When TaSn₃S₅Se₃ (Pm, #6) is calculated with DFT (LDA), the DOS within ~0.4 eV of EF is 0.181 states/eV per atom. We ran DFT-r2SCAN on MoIr (Amm2, #38) and found that its electron-phonon coupling parameter is 0.680 and its mean free path of electrons at room temperature is 4.235 nm.